compound; space group; case; method; remark; result
VBaAsO₆(112̄0) surface; P312; film thickness 7.5 Å; r2SCAN meta-GGA; -; calculated smallest direct gap 1.924 eV
CsNiCl3-type rubidium cobalt trichloride(112̄0) surface; -; film thickness 13.8 Å; r2SCAN meta-GGA; -; net magnetic moment 0.60 μB per atom
CdZnGeO4; Imma; Hg substituting for Zn, 1 in 4; AM05; doubtful: it includes the strain energy of another functional's geometry; substitution energy 2.89 eV
In4Al3Sb7; Cm; neutral Al vacancy (site 1 of 3), 42-atom cell, from the pure elements; DFT (PBEsol); doubtful; formation energy 2.10 eV
trirutile Bi₂MgO₆(001) surface; -; film thickness 4.9 Å; r2SCAN meta-GGA; -; ionization potential 6.86 eV
ScGa4AlN6; P3m1; -; HSE06 hybrid DFT; -; "calculated widest gap near the Fermi level 3.654 eV; calculated gap between filled and empty levels 3.654 eV"
Mo₃WS₂Se₆; Pmm2; -; r²SCAN+rVV10; -; "lattice constant a 3.269 Å; lattice constant b 12.99 Å; lattice constant c 5.663 Å"
CrGeO₄(110) surface; I4₁md; film thickness 8.8 Å; HSE03; -; net magnetic moment 0.33 μB per atom
Cd7S2Se3Te2; Cm; As substituting for Te (site 2 of 2), 1 in 6; PET-OMat-S+D3(BJ) (machine-learned potential); -; substitution energy 1.18 eV
Mo₃Nb₂N₅; P6̄m2; neutral Mo vacancy (site 2 of 2), calculated in a cell of 40 atoms; r2SCAN meta-GGA; -; "mean outward shift of the defect site's first shell of neighbours 0.069 Å; largest shift of a host atom 0.132 Å"
ZrHfS₂Se₂; P2₁/m; 2D form, 2-layer; HSE06+D3; doubtful: the k-points may have missed a band edge, or a crossing of bands; electron affinity 5.01 eV
Bi₂SSe₂; C2/m; -; HSE06+D3(BJ); -; calculated band gap 0.55 eV
MoNb₂Ge₂; P4/mbm; -; r2SCAN meta-GGA; -; volume 16.2 Å³ per atom
LaPO4; P21/c; neutral O vacancy (site 3 of 4), 24-atom cell, from the pure elements; HSE06 hybrid DFT; doubtful: it includes the strain energy of another functional's geometry; formation energy 4.96 eV
AgSc₅S₈; I4̄m2; P atom occupying a S lattice site (next to 4 Sc), sublattice concentration 1/16; r²SCAN+rVV10+SOC; -; substitution energy 3.36 eV
MgPb2S2Se; P-3m1; (11-20) surface, 8.1 Å film; SevenNet-l3i5 (machine-learned potential); -; surface energy 0.21 J/m²